First-principles data

Within r2SCAN meta-GGA, VTi2Si3C6 (P3m1, trigonal) is found to have a volume of 11 Å³ per atom.